C1 Ge8 Si1 (Imm2, #44), shear strain of +2.25% between the [100] and [010] directions | GGA-PBE | mean nearest-neighbour distance 2.360 angstrom | min. C–1NN distance 2.205 angstrom | longest C bond length in the first coordination shell 2.205 angstrom
orthorhombic chromium monoboride, +1.6% (001) biaxial strain, out-of-plane dimension fixed | GGA-PBEsol | mean nearest-neighbour distance 1.966 angstrom | min. Cr–1NN distance 2.156 angstrom | longest Cr bond length in the first coordination shell 2.290 angstrom
Mo4 S4 Se1 Te3 (Cm, #8), +1.6% (100) biaxial strain, out-of-plane dimension fixed | PBE+D3(BJ) | mean nearest-neighbour distance 2.502 angstrom | min. Te–1NN distance 2.695 angstrom | longest Te bond length in the first coordination shell 2.719 angstrom
Au1 Bi1 Sn1 Te4, two-dimensional crystal | GGA-PBE | mean nearest-neighbour distance 2.995 angstrom | thickness d from the bottommost to the topmost atom 10.66 angstrom | a-axis length 4.340 angstrom | average Au-site bond length (6 nearest neighbors) 2.943 angstrom
Ag1 Al6 Cu1 (P4/mmm, #123), +1.6% (001) biaxial strain, out-of-plane dimension fixed | LDA | mean nearest-neighbour distance 2.767 angstrom | min. Cu–1NN distance 2.760 angstrom | longest Cu bond length in the first coordination shell 2.826 angstrom
SrNi2As2 (P4/nmm), on the lattice of SrPt2As2 | GGA-PBE | mean nearest-neighbour distance 2.697 angstrom | Ni-site bond distance averaged over the first neighbor shell 2.555 angstrom
Bi2 Ga1 In1 O6 (P-6m2, #187), same cell size and shape as Y₂InGaO₆ | GGA-PBEsol | mean nearest-neighbour distance 2.033 angstrom | average Bi-site bond length (6 nearest neighbors) 2.312 angstrom
Ba1 Ca1 O6 Ti2 (P4/mmm, #123), +2.4% (110) biaxial strain, out-of-plane dimension fixed | LDA | mean nearest-neighbour distance 2.109 angstrom | min. Ba–1NN distance 2.743 angstrom | longest Ba bond length in the first coordination shell 2.869 angstrom
hafnium orthosilicate (Cmmm, #65), shear strain of +3% between the [010] and [100] directions | GGA-PBEsol | mean nearest-neighbour distance 1.848 angstrom | min. Si–1NN distance 1.769 angstrom | longest Si bond length in the first coordination shell 1.877 angstrom
Tl-2201 (Tl2201) (I4/mmm, #139), under uniaxial strain of -1.5% in the [001] direction, other dimensions fixed | GGA-PBEsol | mean nearest-neighbour distance 2.112 angstrom | min. Cu–1NN distance 1.915 angstrom | longest Cu bond length in the first coordination shell 1.915 angstrom
aluminum arsenide, shear strain of +2.25% between the [110] and [001] directions | GGA-PBEsol | mean nearest-neighbour distance 2.450 angstrom | min. As–1NN distance 2.450 angstrom | longest As bond length in the first coordination shell 2.471 angstrom
trigonal tellurium (P3₁21, #152), +3.6% (0001) biaxial strain, out-of-plane dimension fixed | PBE+D3(BJ) | mean nearest-neighbour distance 2.900 angstrom | min. Te–1NN distance 2.900 angstrom | longest Te bond length in the first coordination shell 2.900 angstrom
Mo1 N3 W2 (Amm2, #38), +3% (010) biaxial strain, out-of-plane dimension fixed | GGA-PBE | mean nearest-neighbour distance 2.228 angstrom | min. N–1NN distance 2.216 angstrom | longest N bond length in the first coordination shell 2.327 angstrom
Ga3AlAs4 (Pm), +2% biaxial strain in the (001) plane, other dimensions held | GGA-PBEsol | mean nearest-neighbour distance 2.489 angstrom | min. Ga–1NN distance 2.488 angstrom | longest Ga bond length in the first coordination shell 2.502 angstrom
Pt1 S8 Sn2 V1, two-dimensional crystal, strained -0.8% along both in-plane axes | LDA | mean nearest-neighbour distance 2.367 angstrom | thickness d from the bottommost to the topmost atom 2.971 angstrom | min. Pt–1NN distance 2.348 angstrom | longest Pt bond length in the first coordination shell 2.364 angstrom
Al2 B6 Cu1 (C2/m, #12), -3.6% (001) biaxial strain, out-of-plane dimension fixed | GGA-PBEsol | mean nearest-neighbour distance 1.875 angstrom | min. Al–1NN distance 2.260 angstrom | longest Al bond length in the first coordination shell 2.401 angstrom
TlSe-type InGaSe₂ (I4/mcm, #140), +1.5% (110) biaxial strain, out-of-plane dimension fixed | r²SCAN | mean nearest-neighbour distance 2.635 angstrom | min. Ga–1NN distance 2.441 angstrom | longest Ga bond length in the first coordination shell 2.444 angstrom
tetragonal barium peroxide, +2% (110) biaxial strain, out-of-plane dimension fixed | GGA-PBE | mean nearest-neighbour distance 1.929 angstrom | min. Ba–1NN distance 2.778 angstrom | longest Ba bond length in the first coordination shell 2.866 angstrom
C4 Hf3 W3 Zr2 (P3m1, #156), +3.6% (0001) biaxial strain, out-of-plane dimension fixed | GGA-PBEsol | mean nearest-neighbour distance 2.381 angstrom | min. Hf–1NN distance 2.230 angstrom | longest Hf bond length in the first coordination shell 2.270 angstrom
molybdenum ditelluride, two-dimensional crystal | GGA-PBEsol | mean nearest-neighbour distance 2.713 angstrom | thickness d from the bottommost to the topmost atom 3.617 angstrom | a-axis length 3.502 angstrom | average Te-site bond length (3 nearest neighbors) 2.713 angstrom
Al2 As1 Ga3 Sb4 (Imm2, #44), shear strain of +4.5% between the [100] and [001] directions | GGA-PBEsol | mean nearest-neighbour distance 2.590 angstrom | min. Sb–1NN distance 2.612 angstrom | longest Sb bond length in the first coordination shell 2.676 angstrom
C2 Si1 W1 (P6₃mc, #186), -3% (11-20) biaxial strain, out-of-plane dimension fixed | GGA-PBEsol | mean nearest-neighbour distance 1.884 angstrom | min. Si–1NN distance 1.827 angstrom | longest Si bond length in the first coordination shell 1.881 angstrom
C1 F1 K1 O3 Sr1 (P-6m2, #187), under uniaxial strain of +4.5% in the [0001] direction, other dimensions fixed | GGA-PBEsol | mean nearest-neighbour distance 1.871 angstrom | min. Sr–1NN distance 2.453 angstrom | longest Sr bond length in the first coordination shell 2.628 angstrom
Ag1 Li3 Nd2 (R-3m, #166), under uniaxial strain of +3% in the [0001] direction, other dimensions fixed | GGA-PBEsol | mean nearest-neighbour distance 2.975 angstrom | min. Ag–1NN distance 3.016 angstrom | longest Ag bond length in the first coordination shell 3.250 angstrom
PtNiTe2 (R3m), +2.25% biaxial strain in the (0001) plane, other dimensions held | PBE+D3(BJ) | mean nearest-neighbour distance 2.569 angstrom | min. Pt–1NN distance 2.622 angstrom | longest Pt bond length in the first coordination shell 2.635 angstrom
GeSe, sheet, -1.6% uniaxial strain in its plane, at right angles to a shortest lattice vector | GGA-PBE | mean nearest-neighbour distance 2.547 angstrom | thickness d from the bottommost to the topmost atom 1.452 angstrom | min. Se–1NN distance 2.547 angstrom | longest Se bond length in the first coordination shell 2.562 angstrom | in-plane lateral strain 0.371 %
Al1 Ga1 O3 (R32, #155), +2% (0001) biaxial strain, out-of-plane dimension fixed | GGA-PBEsol | mean nearest-neighbour distance 1.927 angstrom | min. Al–1NN distance 1.903 angstrom | longest Al bond length in the first coordination shell 2.007 angstrom
silicon dioxide (C2/c, #15), -2.25% (001) biaxial strain, out-of-plane dimension fixed | GGA-PBE | mean nearest-neighbour distance 1.630 angstrom | min. O–1NN distance 1.624 angstrom | longest O bond length in the first coordination shell 1.638 angstrom
Hf1 Se4 Sn1 (P-3m1, #164), same cell size and shape as HfTiSe₄ | PBE+D3(BJ) | mean nearest-neighbour distance 2.650 angstrom | average Sn-site bond length (6 nearest neighbors) 2.660 angstrom
Cl6 Mn1 Ti1, two-dimensional crystal, strained -2.4% along both in-plane axes | GGA-PBEsol | mean nearest-neighbour distance 2.355 angstrom | thickness d from the bottommost to the topmost atom 2.758 angstrom | min. Ti–1NN distance 2.342 angstrom | longest Ti bond length in the first coordination shell 2.342 angstrom
B6 Ti1 W2 (R-3m, #166), same cell size and shape as TiMn₂B₆ | GGA-PBE | mean nearest-neighbour distance 1.913 angstrom | average W-site bond length (12 nearest neighbors) 2.315 angstrom
thorium(IV) sulfide (Pnma, #62), same cell size and shape as ThSe₂ | r²SCAN | mean nearest-neighbour distance 2.873 angstrom | S-site bond distance averaged over the first neighbor shell 3.418 angstrom